Calculations on an In atom (neighbours O at 2.15, 2.20, 2.21, 2.21 and 2.45 Å; H at 1.83 Å; nearest metal In at 3.00 Å; 1.83 Å from the defect) at an O vacancy holding two H (charge 0; as two H on metals; the missing O was bonded to 1 In and 2 Ga; nearest metals Ga at 1.8 Å, In at 2.2 Å, Ga at 2.4 Å, Ga at 3.4 Å and Ga at 3.8 Å) in amorphous mixed oxide of indium, gallium and zinc in the atomic proportions 2:3:1 with LAK on r2SCAN geometries (remark: such values missed their lab check, which had only other elements; a learned potential made the glass) yield a quadrupole coupling C_Q of ¹¹⁵In of -266 MHz and a field-gradient asymmetry η of 0.27.